Task: estimate the r²SCAN+SOC result for Ga3BN3As in P3m1.
Answer: formation energy from the elements -0.2 eV atom⁻¹

Q: What does DFT-r2SCAN give for Hg3Te2F2 in I213?
A: The formation energy from the elements is -0.8 eV atom⁻¹.

Q: What does OFR2 give for Pd3CuAu2In6 in R-3?
A: The formation energy from the elements is -0.3 eV atom⁻¹.

Task: estimate the DFT-PBEsol result for Cs4OCl2 in I4/mmm.
Answer: formation energy from the elements -1.6 eV atom⁻¹

Task: estimate the DFT-r2SCAN result for MgPb2Sn2Se5 in Imm2.
Answer: formation energy from the elements -0.7 eV atom⁻¹

Task: estimate the BLYP result for LaPt3B in Pm-3m.
Answer: formation energy from the elements -0.8 eV atom⁻¹

Q: What does DFT (LDA) give for YAu in P63/mmc (remark: doubtful: it includes the strain energy of another functional's geometry)?
A: The formation energy from the elements is -0.7 eV atom⁻¹.

Q: What does PET-OMAD-S (machine-learned potential) give for Ba2HfZrN4 in I-4?
A: The formation energy from the elements is -1.3 eV atom⁻¹.

Q: What does PET-OMAD-S (machine-learned potential) give for SrAu2Al3 in P6/mmm?
A: The formation energy from the elements is -0.5 eV atom⁻¹.

Q: What does TM give for Ca2RuNi2 in Immm (remark: doubtful: it includes the strain energy of another functional's geometry)?
A: The formation energy from the elements is 0.1 eV atom⁻¹.

Q: What does PET-MAD-S 1.6 (machine-learned potential) give for Al4BAs5 in R3m?
A: The formation energy from the elements is -0.4 eV atom⁻¹.

Q: What does PET-MAD-S 1.6+D3(BJ) (machine-learned potential) give for Rb3HCl2 in P-3m1?
A: The formation energy from the elements is -1.6 eV atom⁻¹.

Task: estimate the DFT-PBEsol result for BeCd2Hg2Te5 in P1.
Answer: formation energy from the elements -0.3 eV atom⁻¹

Q: What does RPA@r²SCAN give for AlPtS2 in R-3m?
A: The formation energy from the elements is -0.7 eV atom⁻¹.

Q: What does DFT (LDA) give for CaMg2La in Fm-3m?
A: The formation energy from the elements is -0.1 eV atom⁻¹.

Q: What does r²SCAN-L give for VNbP2 in P-3m1?
A: The formation energy from the elements is -0.9 eV atom⁻¹.